r²SCAN run on underdense amorphous InGaZnO4 of density 5.24 g/cm³, O atom (bonded to 2 In and 1 Zn; to 1 In and 2 Zn without the defect; 2.58 Å from the defect) at an O vacancy holding two H (charge 0; as two H on metals; the missing O was bonded to 2 Ga and 1 Zn; nearest metals Zn at 1.7 Å, Ga at 2.0 Å, Ga at 2.7 Å, Zn at 2.8 Å and Zn at 3.5 Å) (remark: not checked against measurements; a learned potential made the glass; includes a lasting rearrangement of the glass; with the core hole its sign may differ) finished: initial-state O 1s binding-energy shift (relative to its element's mean in the defect-free film) = -0.32 eV, initial-state O 1s binding-energy shift (relative to the same atom without the defect) = -0.28 eV